We ran DFT-PBE on hexagonal PtAu (P-6m2) (ε_biax = +2.25% in the (0001) plane) (remark: doubtful) and found that its electronic density of states near the Fermi level (within about 0.2 eV) is 0.601 states/eV per atom and its E(ε) − E(0) is 14.15 meV per atom.
When monoclinic Cd5Hg3Te8 (Cm) is calculated with Stillinger-Weber (force field), the volume per atom is 34 Å3/atom.
When orthorhombic Si3GeO8 (Cmmm) is calculated with MACE-MPA-0+D3(BJ) (machine-learned potential), the formation energy per atom is -2.6 eV atom⁻¹.
When rhombohedral PrTiO3 (R-3c) (ε_biax = -2% in the (0001) plane) is calculated with PET-OMat-S (machine-learned potential), the volume per atom is 12 Å3/atom.
We ran PW91 on Sr2AlTaO6 (P4/mmm) and found that its volume per atom is 12 Å3/atom.
When rhombohedral SnSi4C5 (R3m) (uniaxial strain ε = -0.8% along [0001]) is calculated with DFT-PBE, the lattice parameter along the a axis is 3.195 angstrom, the cell parameter along the c axis is 39.12 angstrom, the D_calc is 4.192 g/cm³, the mean nearest-neighbor separation is 1.903 angstrom, the shortest Si–neighbor distance in the first coordination shell is 1.849 angstrom and the largest Si–ligand distance in the first coordination shell is 1.943 angstrom.
We ran rev-vdW-DF2 on body-centered cubic Ru and found that its electronic density of states near the Fermi level (within about 0.2 eV) is 1.961 states/eV per atom and its Fermi-surface average of vF is 3.687 10⁵ m/s.
When rhombohedral Sc3InS3Se3 (R3m) is calculated with PBE+D3(BJ), the volume per atom is 23 Å3/atom.